DFT results

## amorphous SnO2, reaction Sn-O + NH3 → Sn-NH2 + H-O of one molecule with one Sn-O bond, at one 2.05 Å bond picked for a low transition state, with the attacked Sn bonded to 5 O, and the leaving O to 3 Sn at angles of 106° and 126° to the bond
r2SCAN on r2SCAN+rVV10 geometries results
remark: barely checked against measurements; a learned potential made the glass; other bonds change too; probably about 0.2 eV too low, to judge by coupled cluster on molecules; the search is unsure in glasses with a metal; the attacked bond doesn't fully break
reaction barrier measured from the free molecule and the empty glass: 0.46 eV

## hydroxylated (1̄11) surface of monoclinic HfO₂, bearing 2.3 terminal and 2.3 bridging OH groups per square nanometre, reaction Cr(CO)6 → Cr(CO)5* + CO (neutral ligand's displacement), cell cross-section 1.31 nm² parallel to the surface
rev-vdW-DF2//r2SCAN+rVV10 results
remark: not checked against measurements; the barrier may be largely the molecule's release from another site
ETS − E(separated reactants): 0.94 eV
backward barrier from the adsorbed products: 1.08 eV

## low-density non-crystalline SiO₂, reaction Si-O + H2 → Si-H + H-O of one molecule with one Si-O bond, a single typical 1.62 Å bond between the attacked Si (bound to 4 O) and the leaving O (bound to 2 Si, bond angle 129°)
rev-vdW-DF2 on r2SCAN+rVV10 geometries results
remark: barely checked against measurements; the glass is a bond-switching model; probably about 0.2 eV too low, to judge by coupled cluster on molecules
reaction barrier measured from the free molecule and the empty glass: 2.51 eV
activation energy relative to the molecule's lowest-energy state next to the bond: 2.60 eV

## Si₃₂C₁₆O₄₈H₃₂ supercell representing OSG (SiCOH) with one CH₂ bridge per three oxygen bridges, reaction Si-O + CH3OH → Si-OCH3 + H-O of one molecule with one Si-O bond, lowest located in a site search for this bond type
PBE0-D3(BJ) on r2SCAN+rVV10 geometries results
remark: barely checked against measurements; the glass is a bond-switching model; probably about 0.2 eV too low, to judge by coupled cluster on molecules
reaction barrier measured from the free molecule and the empty glass: 0.85 eV

## a-GeSe, reaction Ge-Se + H2O → Ge-OH + H-Se of one molecule with one Ge-Se bond, single site chosen for a low-energy product: bond length 2.4 Å, Ge under attack with 4 Se neighbors, departing Se with 2 Ge neighbors and a bond angle of 94°
r2SCAN on r2SCAN+rVV10 geometries results
remark: barely checked against measurements; a learned potential made the glass; probably about 0.2 eV too low, to judge by coupled cluster on molecules; a higher saddle may lie on the way
reaction barrier measured from the free molecule and the empty glass: 0.98 eV
activation energy relative to the molecule's lowest-energy state next to the bond: 0.94 eV

## amorphous SiOCN network in which 11% of the atoms are hydrogen (simulation cell Si₄₀O₄₀N₁₈C₁₀H₁₄), reaction Si-C + CH3OH → Si-OCH3 + H-C of one molecule with one Si-C bond, a 1.98-Å bond chosen so that both the transition state and the product are low in energy, with 2 O, 1 N and 1 C on the attacked Si and 2 H and 2 Si on the leaving C at 97°, 109° and 140° to the bond
rev-vdW-DF2 on r2SCAN+rVV10 geometries results
remark: barely checked against measurements; the glass is a bond-switching model; probably about 0.2 eV too low, to judge by coupled cluster on molecules
reaction barrier measured from the free molecule and the empty glass: 0.69 eV
activation energy relative to the molecule's lowest-energy state next to the bond: 0.18 eV

## H-covered 3C-SiC(001)-2×1, reaction NH2(g) + H* → NH3(g) (abstraction by a radical) at a surface Si atom, 1.52 nm² cell
rev-vdW-DF2//r2SCAN+rVV10 results
remark: r2SCAN+rVV10 missed its lab check on barriers; a higher saddle may lie on the way
ETS − E(separated reactants): -0.19 eV
backward barrier from the adsorbed products: 1.15 eV

## amorphous Si3N4 with 4.3 NH2 and 4.3 NH per nm², etch step (*N)2(*NH)Si(NH2) + HF(g) + NH3(g) → (*N)2(*NH)SiF + NH3(g) + NH3(g) (HF replacing NH2, with NH3 as the proton's relay), at the Si that starts bonded to N at 1.71, N at 1.71, N at 1.81 and N at 1.85 Å, whose 1.71 Å bond breaks, 1.16 nm² cell
RPBE//r2SCAN+rVV10 results
remark: r2SCAN+rVV10 missed its lab check on barriers; its edge-sharing tetrahedra may be unusually reactive; one patch of a glass that a learned potential made; one site of one small amorphous model; the surface is metastable, as it has a lower form
energy of the transition state with respect to the infinitely separated reactants: 0.33 eV
backward barrier from the surface-bound products: 1.50 eV

## a-Ta₂O₅, reaction Ta-O + HBr → Ta-Br + H-O of one molecule with one Ta-O bond, single reaction site picked for a low TS: breaking bond 2.01 Å, first shell of attacked Ta 5 O, first shell of leaving O 3 Ta, angles to the bond at leaving atom 100° and 141°
r2SCAN on r2SCAN+rVV10 geometries results
remark: barely checked against measurements; a learned potential made the glass; probably about 0.2 eV too low, to judge by coupled cluster on molecules; the search is unsure in glasses with a metal; the attacked bond doesn't fully break
reaction barrier measured from the free molecule and the empty glass: 1.06 eV
activation energy relative to the molecule's lowest-energy state next to the bond: 0.30 eV

## B- and P-doped silica glass with B:P:Si = 3:2:14 (simulated as Si₂₈B₆P₄O₇₅), reaction Si-O + H2S → Si-SH + H-O of one molecule with one Si-O bond, at one 1.66 Å bond selected for a low transition-state energy, attacked Si coordinated by 4 O, leaving O by 1 P and 1 Si, Si–O–P angle 123°
r2SCAN on r2SCAN+rVV10 geometries results
remark: barely checked against measurements; the glass is a bond-switching model; other bonds change too; probably about 0.2 eV too low, to judge by coupled cluster on molecules; includes a lasting rearrangement of the glass
reaction barrier measured from the free molecule and the empty glass: 1.35 eV

## Ge(100)(2×1)-H, one H atop each dimer atom, etch step (*Ge)2(*GeH)GeCl + Cl(g) → (*Ge)2GeCl2 + *GeH• (Cl• breaking the Ge-Ge dimer bond), simulation cell with a 1.28 nm² cross-section parallel to the surface
rev-vdW-DF2//r2SCAN+rVV10 results
remark: r2SCAN+rVV10 missed its lab check on barriers; a barrierless path may exist; a lower path may exist; its electronic state is in doubt; semilocal DFT tends to lower or remove radicals' barriers; the etchant has already bound at the start; the saddle may be that of another motion; without the halogen atom's spin-orbit coupling
ETS − E_separated reactants: -1.73 eV

## amorphous Nb2O5, reaction Nb-O + H2S → Nb-SH + H-O of one molecule with one Nb-O bond, at one 1.94 Å bond picked as typical, with the attacked Nb bonded to 7 O, and the leaving O to 2 Nb at an angle of 166° to the bond
r2SCAN+rVV10 results
remark: barely checked against measurements; a learned potential made the glass; other bonds change too; probably about 0.2 eV too low, to judge by coupled cluster on molecules; the search is unsure in glasses with a metal; the attacked bond doesn't fully break
reaction barrier measured from the free molecule and the empty glass: 0.72 eV
activation energy relative to the molecule's lowest-energy state next to the bond: 0.32 eV

## amorphous HfAl2O5, reaction Hf-O + NH3 → Hf-NH2 + H-O of one molecule with one Hf-O bond, at one 3.89 Å bond picked for a low transition state, with the attacked Hf bonded to 6 O, and the leaving O to 1 Al and 2 Hf at angles of 64°, 67° and 134° to the bond
PBE0-D3(BJ) on r2SCAN+rVV10 geometries results
remark: barely checked against measurements; a learned potential made the glass; other bonds change too; probably about 0.2 eV too low, to judge by coupled cluster on molecules; the search is unsure in glasses with a metal; the attacked bond doesn't fully break; a higher saddle may lie on the way; counted from a lower form of the glass
reaction barrier measured from the free molecule and the empty glass: -0.06 eV

## a-Hf₂Si₂O₅N₂, reaction Hf-N + HCl → Hf-Cl + H-N of one molecule with one Hf-N bond, single site selected for low ETS, d(Hf–N) = 2.12 Å, attacked Hf bonded to 3 O + 2 N, leaving N to 1 Si + 2 Hf at θ = 99°, 135° from this bond
rev-vdW-DF2 on r2SCAN+rVV10 geometries results
remark: barely checked against measurements; a learned potential made the glass; probably about 0.2 eV too low, to judge by coupled cluster on molecules; the search is unsure in glasses with a metal; the attacked bond doesn't fully break
reaction barrier measured from the free molecule and the empty glass: 0.83 eV
activation energy relative to the molecule's lowest-energy state next to the bond: 0.44 eV

## amorphous SiO_x network with stoichiometry x = 1.5 (represented by Si₄₄O₆₆), reaction Si-Si + H2 → Si-H + H-Si of one molecule with one Si-Si bond, at one 2.41 Å bond picked as typical, with the attacked Si bonded to 4 Si, and the leaving Si to 2 O and 2 Si at angles of 102°, 110° and 118° to the bond
r2SCAN+rVV10 results
remark: barely checked against measurements; the glass is a bond-switching model; other bonds change too; probably about 0.2 eV too low, to judge by coupled cluster on molecules
reaction barrier measured from the free molecule and the empty glass: 2.18 eV
activation energy relative to the molecule's lowest-energy state next to the bond: 2.31 eV

## hydrogenated amorphous silicon (a-Si:H) containing 10% hydrogen (H₁₂Si₁₀₈ supercell), reaction Si-Si + HCl → Si-Cl + H-Si of one molecule with one Si-Si bond, at one representative 2.41 Å bond, attacked Si coordinated to 4 Si, leaving Si coordinated to 4 Si at 90°, 107° and 118° to that bond
PBE0-D3(BJ) on r2SCAN+rVV10 geometries results
remark: barely checked against measurements; a learned potential made the glass; other bonds change too; some cells of the glass have a lower form; probably about 0.2 eV too low, to judge by coupled cluster on molecules; the highest of 2 saddles
reaction barrier measured from the free molecule and the empty glass: 0.49 eV

## amorphous hydrogenated silicon-rich nitride (SiN:H) with 13 atomic percent hydrogen (simulation cell Si₅₂N₅₆H₁₆), reaction Si-H + H2 → Si-H + H2 of one molecule with one Si-H bond, at one 1.5 Å bond picked for a low transition state, with the attacked Si bonded to 1 H, 1 N and 2 Si, and the leaving H to 1 Si
r2SCAN on r2SCAN+rVV10 geometries results
remark: barely checked against measurements; the glass is a bond-switching model; probably about 0.2 eV too low, to judge by coupled cluster on molecules; a higher saddle may lie on the way
reaction barrier measured from the free molecule and the empty glass: 2.45 eV
activation energy relative to the molecule's lowest-energy state next to the bond: 0.96 eV

## amorphous InGaZnO4 with 6.9 OH per nm², reaction O-H* + Si2Cl6 → O-Si(SiCl3)Cl2* + HCl (first ligand exchange; SiCl3 = trichlorosilyl), 1.16 nm² cell
r2SCAN+rVV10 results
remark: this method missed its lab check on barriers; a barrierless path may exist; a higher saddle may lie on the way; a lower path may exist; one patch of a glass that a learned potential made
ETS − E(separated reactants): -0.54 eV
backward barrier from the adsorbed products: 0.76 eV

## hydrogenated amorphous silicon carbide (SiC:H) with 42% H (modelled as Si40C44H60), reaction Si-C + HCl → Si-Cl + H-C of one molecule with one Si-C bond, at one 1.88 Å bond picked for a low transition state, with the attacked Si bonded to 3 C and 1 Si, and the leaving C to 2 H and 2 Si at angles of 111°, 111° and 112° to the bond
r2SCAN on r2SCAN+rVV10 geometries results
remark: barely checked against measurements; the glass is a bond-switching model; probably about 0.2 eV too low, to judge by coupled cluster on molecules
reaction barrier measured from the free molecule and the empty glass: 0.98 eV
activation energy relative to the molecule's lowest-energy state next to the bond: 1.04 eV

## a-As₂Se₃, reaction Se-Se + HCl → Se-Cl + H-Se of one molecule with one Se-Se bond, typical homopolar bond of 2.35 Å, target Se with 1 Se and 1 As neighbours, departing Se with 1 Se and 1 As neighbours, making 103° with the bond
r2SCAN+rVV10 results
remark: barely checked against measurements; a learned potential made the glass; other bonds change too; probably about 0.2 eV too low, to judge by coupled cluster on molecules
reaction barrier measured from the free molecule and the empty glass: 1.39 eV
activation energy relative to the molecule's lowest-energy state next to the bond: 1.56 eV

## a-CaMgSi₂O₆, reaction Ca-O + NH3 → Ca-NH2 + H-O of one molecule with one Ca-O bond, a single bond of length 2.38 Å selected for low TS energy, target Ca bound to 5 O, departing O bound to 1 Si plus 3 Ca at 112°, 118° and 136° from the bond
r2SCAN+rVV10 results
remark: barely checked against measurements; a learned potential made the glass; other bonds change too; probably about 0.2 eV too low, to judge by coupled cluster on molecules; the search is unsure in glasses with a metal
reaction barrier measured from the free molecule and the empty glass: 0.80 eV
activation energy relative to the molecule's lowest-energy state next to the bond: 0.84 eV

## borosilicate glass (Si₃₀B₈O₇₂ model, Si:B = 15:4), reaction B-O + H2 → B-H + H-O of one molecule with one B-O bond, one typical scissile bond of 1.36 Å, first coordination shell of the attacked B: 3 O, of the leaving O: 1 B and 1 Si subtending 125°
r2SCAN+rVV10 results
remark: barely checked against measurements; the glass is a bond-switching model; probably about 0.2 eV too low, to judge by coupled cluster on molecules; the attacked bond doesn't fully break
reaction barrier measured from the free molecule and the empty glass: 2.05 eV
activation energy relative to the molecule's lowest-energy state next to the bond: 2.16 eV

## a-TiSi₂O₆, reaction Ti-O + NH3 → Ti-NH2 + H-O of one molecule with one Ti-O bond, local environment of one typical 1.79 Å bond: 4 O around the attacked Ti, 1 Si and 1 Ti on the leaving O, whose remaining bond makes 129° with that bond
rev-vdW-DF2 on r2SCAN+rVV10 geometries results
remark: barely checked against measurements; a learned potential made the glass; probably about 0.2 eV too low, to judge by coupled cluster on molecules; the search is unsure in glasses with a metal; the attacked bond doesn't fully break
reaction barrier measured from the free molecule and the empty glass: 1.16 eV

## amorphous HfSiO4, reaction Hf-O + H2S → Hf-SH + H-O of one molecule with one Hf-O bond, lowest found in a search over such bonds
PBE0-D3(BJ) on r2SCAN+rVV10 geometries results
remark: barely checked against measurements; a learned potential made the glass; probably about 0.2 eV too low, to judge by coupled cluster on molecules; the search is unsure in glasses with a metal; the attacked bond doesn't fully break; a higher saddle may lie on the way
reaction barrier measured from the free molecule and the empty glass: -0.37 eV

## a-La₂Si₂O₇, reaction Si-O + H2 → Si-H + H-O of one molecule with one Si-O bond, at one 1.63 Å bond between the attacked Si (bonded to 4 O) and the leaving O (bonded to 1 Si and 2 La, at 99° and 124° to the bond), selected for its low transition state
PBE0-D3(BJ) on r2SCAN+rVV10 geometries results
remark: barely checked against measurements; a learned potential made the glass; other bonds change too; probably about 0.2 eV too low, to judge by coupled cluster on molecules; the search is unsure in glasses with a metal; the highest of 2 saddles; includes a lasting rearrangement of the glass; a higher saddle may lie on the way
reaction barrier measured from the free molecule and the empty glass: 1.58 eV

## OSG network (SiCOH) of composition Si₃₀C₁₀O₅₅H₃₀ with a third as many CH3 groups as silicon atoms, reaction Si-CH3 + CH3OH → Si-OCH3 + CH4 of one molecule with one Si-CH3 bond, at a representative bond of 1.83 Å, the attacked Si has O at 1.61, 1.62 and 1.64 Å and C at 1.83 Å, the leaving C has 3 H and 1 Si at angles of 110°, 111°, 112° to the bond
r2SCAN+rVV10 results
remark: barely checked against measurements; the glass is a bond-switching model; probably about 0.2 eV too low, to judge by coupled cluster on molecules
reaction barrier measured from the free molecule and the empty glass: 1.50 eV
activation energy relative to the molecule's lowest-energy state next to the bond: 1.74 eV

## P-doped silica glass (PSG, atomic P/Si = 1/8, Si₃₂P₄O₇₄ supercell), reaction P=O + H2 → P(H)-OH of one molecule with one P=O bond, arithmetic mean across 3 typical bonds
rev-vdW-DF2 on r2SCAN+rVV10 geometries results
remark: barely checked against measurements; the glass is a bond-switching model; probably about 0.2 eV too low, to judge by coupled cluster on molecules
reaction barrier measured from the free molecule and the empty glass: 2.15 eV
activation energy relative to the molecule's lowest-energy state next to the bond: 2.26 eV

## hydrogenated amorphous silicon carbon nitride (SiCN:H) with 21 at.% H (model composition Si₄₆N₃₂C₂₆H₂₈), reaction Si-H + H2 → Si-H + H2 of one molecule with one Si-H bond, single site chosen for low TS energy, bond length: 1.47 Å, attacked Si coordination: 1 H + 2 N + 1 C, leaving H coordination: 1 Si
rev-vdW-DF2 on r2SCAN+rVV10 geometries results
remark: barely checked against measurements; the glass is a bond-switching model; this glass's gap and easiest reactions may be those of defects; probably about 0.2 eV too low, to judge by coupled cluster on molecules; the highest of 2 saddles; the H passes by way of another atom
reaction barrier measured from the free molecule and the empty glass: 2.11 eV
activation energy relative to the molecule's lowest-energy state next to the bond: 1.23 eV

## (110)-oriented Mo surface carrying 50% of a monolayer of O in threefold hollows with 2×1 ordering, reaction MoO2Cl2 → MoO2Cl* + Cl* (dissociative adsorption), cell cross-section 1.12 nm² parallel to the surface
rev-vdW-DF2//r2SCAN+rVV10 results
remark: r2SCAN+rVV10 missed its lab check on barriers; a lower path may exist; its electronic state is in doubt; other bonds change too; the path was followed in a higher electronic state
ETS − E(separated reactants): -1.70 eV
activation energy for the back reaction: 0.44 eV

## a-Al₃O₃N, reaction Al-N + NH3 → Al-NH2 + H-N of one molecule with one Al-N bond, lowest located in a site search for this bond type
r2SCAN+rVV10 results
remark: barely checked against measurements; a learned potential made the glass; probably about 0.2 eV too low, to judge by coupled cluster on molecules; the search is unsure in glasses with a metal; the molecule may have easier ways to react
reaction barrier measured from the free molecule and the empty glass: 1.10 eV

## InF₃ surface with (011̄2) orientation, ligand transfer F* + Ga(CH3)3 → CH3* + GaF(CH3)2, which hands CH3 to a top In atom (originally bonded to 6 F), simulation cell with a 1.17 nm² cross-section parallel to the surface
RPBE//r2SCAN+rVV10 results
remark: r2SCAN+rVV10 missed its lab check on barriers; a higher saddle may lie on the way; the barrier may be largely the molecule's release from another site; the saddle may be that of another motion
ETS − E_separated reactants: 0.30 eV
backward barrier from the adsorbed product state: 0.51 eV

## a-LaAlO₃, reaction Al-O + H2O → Al-OH + H-O of one molecule with one Al-O bond, lowest located in a site search for this bond type
r2SCAN+rVV10 results
remark: barely checked against measurements; a learned potential made the glass; probably about 0.2 eV too low, to judge by coupled cluster on molecules; the search is unsure in glasses with a metal; the molecule may have easier ways to react; the attacked bond doesn't fully break; the energy may include a settling of the glass
reaction barrier measured from the free molecule and the empty glass: -0.33 eV